Calculated properties

MgO in Fm-3m, Os on Mg's site, net spin 1 μB at charge +1 and 0 μB at charge 0 / DD-r2SCAN (remark: such values missed their lab check) / relaxation energy (charge +1, from the geometry of charge 0): 1.23 eV / Huang Rhys factor (charge +1, from the geometry of charge 0): 15 / effective phonon energy (charge +1, along the +1/0 configuration coordinate): 80 meV / relaxation energy (charge 0, from the geometry of charge +1): 1.27 eV / Huang Rhys factor (charge 0, from the geometry of charge +1): 16 / effective phonon energy (charge 0, along the +1/0 configuration coordinate): 78 meV
europium-doped Hf0.5Zr0.5O2 in the polar Pca2_1 phase, Eu on 6.25% of cation sites with compensating V_O on 1.56% of O sites, zero stress, one Hf15Zr15Eu2O63 SQS supercell, coherent switching, oxygen moving across the cation planes, Pbcm pathway / HSE06 on r2SCAN+rVV10 geometries (remark: 4f levels left out) / calculated band gap (at the transition state): 4.9 eV
transition state in the aqueous oxidation of the Ge-Ge bond of GeH2(GeH3)-GeH3 (a cluster model of germanium) by H2O2 with HF, 3 further explicit waters, etchant at 1 mol/L, its parts already together, one-step oxidation; at this point: 2 Ge-O bonds form, Ge-Ge breaks, O-O breaks and 2 H transfers / B3LYP-D4/C-PCM / Ge-Ge distance (bond to the leaving group): 2.594 Å / magnitude of the imaginary frequency: 674 cm-1 / Ge-O distance (forming bond): 2.391 Å / angle between the forming bond and the bond to the leaving group: 58 degrees
amorphous ternary oxide containing gallium and zinc in a mole ratio of 2 to 1, Zn atom (bonded to 3 O; to 4 O without the defect; 2.69 Å from the defect) at an O vacancy (charge 0; the missing O was bonded to 2 Ga and 1 Zn; nearest metals Ga at 1.2 Å, Ga at 1.5 Å, Zn at 2.7 Å, Ga at 3.5 Å and Zn at 3.6 Å) / DFT (r2SCAN) (remark: not checked against measurements; a learned potential made the glass; includes a lasting rearrangement of the glass; with the core hole its sign may differ) / initial-state Zn 1s binding-energy shift (relative to its element's mean in the defect-free film): 0.33 eV / initial-state Zn 1s binding-energy shift (relative to the same atom without the defect): 0.95 eV
CH3OH(ads) → CH3O(ads) + H(ads) on clean Si-terminated ZrSi2(021), axes c < a < b / rev-vdW-DF2 (remark: this method missed its lab check) / activation barrier from the adsorbed reactant: 0.36 eV / energy of the transition state relative to the gas-phase reactant: -0.38 eV
a C dangling bond (backed by three Si, a C adatom over a second-layer C) with added H near the interface of nitrided SiO2 on the polar faces of 4H-SiC, 0.4 Å into the amorphous SiO2 from interface 1, the Si face, (0001), of 4H-SiC against nitrided SiO2 / HISS (remark: one site in one model; a lower structure may be missing; the same calculation in HSE06 missed its lab check) / binding energy (positive if bound) relative to a free H atom (charge 0 before and after): 4.66 eV / binding energy (positive if bound) relative to a free H atom (Fermi level at mid-gap of 4H-SiC): 3.61 eV / binding energy (positive if bound) relative to a free H atom (Fermi level at the CBM of 4H-SiC): 4.66 eV
RhSi in Pnma, dissolved Zn, rich limits set by the pure elements or spontaneous vacancies, ignoring other compounds / optB86b-vdW on r2SCAN geometries (remark: the same calculation in r2SCAN missed its lab check) / equilibrium activation energy of diffusion by Si vacancies, from its most stable site (Rh-rich): 2.11 eV / equilibrium activation energy of diffusion by Si vacancies, from its most stable site (Si-rich): 4.68 eV
hydroxylated (0001) surface of α-Al2O3 at a bridging OH coverage of 15.3 nm⁻², band of the O-H stretch of weakly hydrogen-bonded OH bonded to two Al (the lower in wavenumber of 2 such; one mode per cell) at the reacting site before the step O-SiMe3* + ZnEt2 → O-ZnEt* + SiMe3Et (earlier: SiMe3(NMe2) binds at O-H and loses NMe2 as HNMe2), cell area 1.4 nm² / r2SCAN+rVV10 (remark: not checked against measurements) / infrared intensity (per cell, field normal to the surface): 14 km/mol
reaction of H3O⁺(aq) with the SiO2 model cluster Si(OH)F2-OSiH3 that hydrolyzes the Si–O bond, 4 additional explicit H₂O, etchant at 1 mol L⁻¹, associative reaction path / ωB97M-V/SMD//B3LYP-D4 (remark: this method missed its lab check; the change with temperature is unreliable; probably too high, as the hydronium must stay beside the bond) / Gibbs energy barrier at 80 °C (largest rise from the reactants or any minimum reached first): 72.6 kJ/mol / log10 of the Eyring rate per bond in s⁻¹ (80 °C, 1 mol/L of etchant): 2.1 / Gibbs energy barrier at 160 °C (largest rise from the reactants or any minimum reached first): 88.6 kJ/mol / log10 of the Eyring rate per bond in s⁻¹ (160 °C, 1 mol/L of etchant): 2.3
Rh(hfac)(CO)2(ads) → Rh(CF3C(O)CC(CF3)O)(CO)2(ads) + H(ads) on Rh(111) bearing 10.2 Si atoms per square nanometre, 1.57 nm² cell, hfac: hexafluoroacetylacetonate / optB88-vdW//rev-vdW-DF2 (remark: the same calculation in rev-vdW-DF2 missed its lab check on clean surfaces' barriers; the surface itself rearranges; the barrier may be too high, as the path starts above the reactants' lowest state) / activation barrier from the adsorbed reactant: 0.85 eV
amorphous SiO2 with one OH group per six Si atoms (Si36O75H6 model), one NO molecule, at one cell's bottleneck, in a ring of 6 Si and 6 O atoms, centred 1.96 Å from the nearest atom of the undisturbed glass, closest contact N to O 2.40 Å / r2SCAN on r2SCAN+rVV10 geometries (remark: not checked against measurements; the glass is a bond-switching model; the search can miss sites where the gas takes an electron or reacts) / barrier to permeation (highest point of the easiest path through the glass, relative to the free gas): 1.27 eV / barrier to diffusion (highest point of the easiest path through the glass, relative to the lowest site): 1.41 eV
CH3OH* → CH2OH* + H* on Ru(0001) at a MeCp precoverage of 1.9 nm⁻², surface cell area 1.59 nm² / RPBE//rev-vdW-DF2 (remark: the clean surface's cell may differ in width) / energy of the transition state less that on the clean surface, both relative to the gas: 0.19 eV
gaseous InCp3⁺, doublet, cation of: tris(cyclopentadienyl)indium / ωB97X-D3(BJ) / Hirshfeld charge on the In atom: 0.60 e / least positive Hirshfeld charge on one cyclopentadienyl ligand: 0.01 e / most positive Hirshfeld charge on one cyclopentadienyl ligand: 0.38 e / Hirshfeld spin population on the In atom: 0.01 / lowest Hirshfeld spin population on one cyclopentadienyl ligand: -0.01 / highest Hirshfeld spin population on one cyclopentadienyl ligand: 0.97
amorphous mixed oxide of indium, gallium and zinc in the atomic proportions 3:2:1, In atom (bonded to 5 O; 3.12 Å from the defect) at interstitial H (charge +1; as a hydroxyl; nearest metals Zn at 2.4 Å, Ga at 2.5 Å, Zn at 2.5 Å, In at 2.9 Å and In at 3.1 Å) / LAK on r2SCAN geometries (remark: such values missed their lab check, which had only other elements; a learned potential made the glass) / quadrupole coupling C_Q of ¹¹⁵In: 145 MHz
m-ZrO2, Cr_Zr, charge -1, spin 3/2, about C1 symmetry, nucleus: Cr with 6 O at 1.93 to 2.23 Å, part of the defect and with the most spin / PBEsol on HSE06 geometries (remark: transition-metal guests' couplings missed their lab check; the orbital term is left out, and may be large) / isotropic ⁵³Cr hyperfine coupling a: 28.4 MHz / axial ⁵³Cr hyperfine coupling b (A∥ = a + 2b): -1.31 MHz
amorphous InGaZnO4 of low density (4.75 g/cm³), O atom (neighbours Ga at 1.85 Å (which has 4 O), Ga at 1.86 Å (4 O), Ga at 1.97 Å (4 O)), defect-free, quenched sample 8, 1 eV broadening, energy scale calibrated to ZnO's measured peak / r2SCAN with a full core hole (remark: not checked against measurements; a learned potential made the glass) / peak cross-section of the O K-edge absorption (1st of 2 peaks): 1.46 Mb / peak cross-section of the O K-edge absorption (2nd of 2 peaks): 0.79 Mb
amorphous ternary oxide containing indium and gallium in a mole ratio of 3 to 1, In atom (bonded to 6 O; 2.92 Å from the defect) at interstitial H (charge -1; as H on metal; nearest metals In at 1.8 Å, Ga at 2.1 Å, In at 2.7 Å, In at 2.9 Å and In at 3.3 Å) / DFT (r2SCAN) (remark: not checked against measurements; a learned potential made the glass; usually not the lowest form at this charge; without the cell's charged background, about 0.2 eV higher per unit of positive charge; with the core hole its sign may differ) / initial-state In 1s binding-energy shift (relative to its element's mean in the defect-free film): 0.27 eV / initial-state In 1s binding-energy shift (relative to the same atom without the defect): -0.09 eV
Si vacancy near the interface in a Hf0.5Zr0.5O2/SiO2/Si(001) stack, interface 1: upper (001) face of Si next to SiO2, distance into Si: 1.7 Å, site coordination: 4 Si / HISS (remark: one site in one model; one charge is only metastable; includes a wider rearrangement of the stack; the same calculation in HSE06 missed its lab check) / transition level above valence band of Si (0/-1): 1.53 eV
conversion of H2O and TiF3(NH2) to NH3 and TiF3(OH) in an aqueous medium, 1 M undissociated species in pure water, implicit solvent only / ωB97M-V/C-PCM//B3LYP-D4 (remark: checked against only a few measurements) / Gibbs energy of reaction at 25 °C: -54.3 kJ/mol
ordered In0.25Al0.75As in P-43m, #215, Ru_i, ordered alloy / hybrid DFT (HSE06) / distance from the Ru atom to its nearest neighbour, Al (charge +2): 2.59 Å / distance from the Ru atom to its nearest neighbour, Al (charge +1): 2.55 Å / distance from the Ru atom to its nearest neighbour, Al (charge 0): 2.51 Å / distance from the Ru atom to its nearest neighbour, Al (charge -2): 2.44 Å
(100)-oriented LiF surface, reaction Li* + F* + CH3SH(g) → Li vacancy + Li(SCH3)(g) + HF(g) at a top Li atom (originally bonded to 5 F), 1.18 nm² surface cell / ωB97M-V//r2SCAN+rVV10 (remark: r2SCAN+rVV10 missed its lab check on which materials etch) / overall reaction energy per atom removed: 4.87 eV
single Co adatom on Zr-substituted Mo(110) (Zr in 1/4 of the top layer) / RPBE (remark: the same calculation in r2SCAN+rVV10 missed its lab check on metal adatoms; functionals disagree on its spin; the added element's arrangement is assumed) / adsorption energy from the free atom (negative if bound): -4.060 eV
HfO2 in Pca2_1, #29, (O_i + O_i) complex, q = +2, 3-coordinate O site, point group C1 / PBEsol at r2SCAN's lattice / bond length O-O (the 3rd shortest at the defect): 1.478 Å / bond length O-O (the 2nd shortest at the defect): 1.459 Å / bond length O-O (the shortest at the defect): 1.456 Å
(100) surface of TiN, bare before 8.4 N per nm² were replaced by O, recoil ejection of TiO from the surface, TiO (bridging ligands included) kicked normal to and out of the surface, 2 Ti-N, 2 Ti-O and 4 O-Ti bonds to the surface, Ti lying 0.36 Å below the top atom, 0.71 nm² lateral cell, 0 K / r2SCAN molecular dynamics (remark: not checked against measurements; the threshold for a recoil of one of its atoms alone could be quite different) / threshold recoil energy: 10.0 eV / ratio of the threshold recoil energy to the frozen-atom removal energy: 0.93